formula, system, functional, remark, Ga 2p binding energy shift referenced to the average in the interior of defect-free GaAs [eV]
Al₂O₃/Ga-terminated GaAs(001), Ga atom (bonded to 1 O at 1.82 Å and 2 As at 2.37 to 2.38 Å; 0.0 Å from the defect's centre; 0.9 Å into the GaAs from the interface) at a Ga dangling bond (backed by two As and one O) (charge +1; 0.9 Å into the GaAs from the interface) in a stack, r2SCAN ΔSCF on HSE06 geometries, atoms' shifts narrowly missed their lab check; one small model of the interface, 1.00